{"compound": "K3Na2F5", "space_group": "I4/mmm", "method": "r²SCAN, of the electrons alone, at long wavelengths", "index of refraction (n)": 1.379, "birefringence magnitude": 0.003}
{"compound": "MgZn(SeCN)4", "space_group": "P1", "method": "r²SCAN, of the electrons alone, at long wavelengths", "index of refraction (n)": 1.767, "birefringence magnitude": 0.315}
{"compound": "RbBiS2", "space_group": "R-3m, No. 166", "method": "r²SCAN, of the electrons alone", "index of refraction (n)": 2.616}
{"compound": "Y2ZrO5", "space_group": "P-1, No. 2", "method": "LDA, of the electrons alone, at long wavelengths", "index of refraction (n)": 2.129, "birefringence magnitude": 0.067}
{"compound": "magnesium sulfide", "space_group": "P3m1, No. 156", "method": "r²SCAN, of the electrons alone, at long wavelengths", "index of refraction (n)": 1.998, "birefringence magnitude": 0.014, "measured": "MgS (halite structure, Fm-3m): refractive index 2.27 (at 589 nm)"}
{"compound": "BaHf(BO3)2", "space_group": "R-3, No. 148", "method": "r²SCAN, of the electrons alone, at long wavelengths", "index of refraction (n)": 1.787, "birefringence magnitude": 0.132}
{"compound": "DySc(BO3)2", "space_group": "C2, No. 5", "method": "r²SCAN, of the electrons alone, at long wavelengths", "index of refraction (n)": 1.835, "birefringence magnitude": 0.082}
{"compound": "LiZnI6Br", "space_group": "P1", "method": "r²SCAN, of the electrons alone", "index of refraction (n)": 2.162}